[one-shot HSE06 on r2SCAN+rVV10 orbitals and geometries] Pbcn Hf0.5Zr0.5O2 (111) slab in vacuum (5 cation layers), Miller indices referred to a 4.9 × 5.7 × 5.2 Å cell, alternating Hf and Zr planes, under +3% biaxial strain, clean surfaces (remark: not checked against measurements): energy of the corresponding bulk at the same strain with respect to unstrained monoclinic (P21/c) bulk = 144.7 meV per cation
[PBEsol on r2SCAN+rVV10 geometries] free-standing cubic (P-43m) ZrO2(111) slab with 5 cation layers, at +1.5% biaxial strain, bare, held to its symmetry (remark: not checked against measurements): energy of the corresponding bulk at the same strain with respect to unstrained monoclinic (P21/c) bulk = 116.7 meV per cation
[r2SCAN on r2SCAN+rVV10 geometries] a free-standing (111) film of 5 cation layers cut from rhombohedral (R3) HfO2, indexed on a 5.1 × 5.1 × 5.1 Å cell, at -1.5% biaxial strain, bare, faces named by its polarization as cut (remark: not checked against measurements): energy of the corresponding bulk at the same strain with respect to unstrained monoclinic (P21/c) bulk = 228.7 meV per cation